Simulation summary

At the DFT-HSE06 level, orthorhombic RhTa(001) surface (space group #51) (slab thickness = 4.8 Å) shows a density of states within about 0.4 eV of the Fermi level of 0.856 states/eV per atom.

At the DFT-r2SCAN level, orthorhombic Ti3SiC (space group #63) shows a density of states within about 0.4 eV of the Fermi level of 0.550 states/eV per atom.

According to DFT-r2SCAN, the Fe_Mn defect in tetragonal ZnNi2Mn (space group #123) (1 out of 8) (remark: doubtful: it relaxed to a cell whose proportions differ from the given one's by over 8%) has a density of states within about 0.4 eV of the Fermi level of 0.351 states/eV per atom, a spin polarisation near the Fermi level of -18.72 %, a net spin moment of the cell of 39.45 μB and a largest spin moment on one atom of 3.790 μB.

At the GFN1-xTB (tight binding) level, triclinic WNbS4 (space group #1) shows a density of states within about 0.4 eV of the Fermi level of 0.706 states/eV per atom.

According to AM05, the neutral V_Sc defect (6-fold site) in tetragonal Sc5CSe4 (space group #87) (30-atom supercell) has a density of states within about 0.4 eV of the Fermi level of 0.441 states/eV per atom.

According to DFT-r2SCAN, a neutral Mo-on-W antisite in WMo5N3 (space group P3m1) (36-atom cell) has a density of states within about 0.4 eV of the Fermi level of 0.554 states/eV per atom.

According to DFT-PBEsol, the In_Si defect (site 1 of 6) in triclinic Si3C2Ge (space group #1) (1 out of 12) has a density of states within about 0.4 eV of the Fermi level of 0.116 states/eV per atom.

According to HISS, the neutral V_Hf defect in trigonal HfSc2N3 (space group #164) (24-atom supercell) has a density of states within about 0.4 eV of the Fermi level of 0.001 states/eV per atom.

At the LDA (VWN) level, orthorhombic IrTi(010) surface (space group #63) (slab thickness = 12.2 Å) shows a density of states within about 0.4 eV of the Fermi level of 1.026 states/eV per atom.

According to v2-sregTM, the neutral V_Zn defect in cubic Zn4TiZr (space group #216) (24-atom supercell) has a density of states within about 0.4 eV of the Fermi level of 0.654 states/eV per atom, a spin polarisation near the Fermi level of -4.35 % and a largest spin moment on one atom of 1.057 μB.

At the HISS level, a vanadium substitutional on gallium in rhombohedral Ga4Mn (space group #166) (1 out of 24) shows a density of states within about 0.4 eV of the Fermi level of 0.224 states/eV per atom, a spin polarisation near the Fermi level of -4.59 %, a net spin moment of the cell of 2.794 μB and a largest spin moment on one atom of 2.983 μB.

According to DFT-PBEsol, Zr2PdAl (space group P4/mmm) has a density of states within about 0.4 eV of the Fermi level of 0.738 states/eV per atom.

At the DFT-PBEsol level, hexagonal NiSrS3 (space group #194) shows a density of states within about 0.4 eV of the Fermi level of 0.567 states/eV per atom and a highest zone-centre vibration of the computed cell of 358.3 cm⁻¹.

At the r2SCAN+rVV10+SOC level, hexagonal Ni12Pt2Si7 (space group #174) shows a density of states within about 0.4 eV of the Fermi level of 0.413 states/eV per atom.

At the r2SCAN+SOC level, the neutral Ga_Cu defect (4-fold site) in tetragonal Ga2Cu2Y (space group #129) (30-atom supercell) shows a density of states within about 0.4 eV of the Fermi level of 0.393 states/eV per atom.

According to BEEF-vdW, rhombohedral Pd2PtGe4 (space group #166) has a density of states within about 0.4 eV of the Fermi level of 0.362 states/eV per atom.